Simulation summary

compound & symmetry & system & method & V/N [A^3/atom] \\
\hline
Mg2SnSiN4 & C2 & at 16 GPa & DFT (PBE) & 11.4 \\
FeCoNi2 & Fm-3m & - & DFT (PBEsol) & 10.8 \\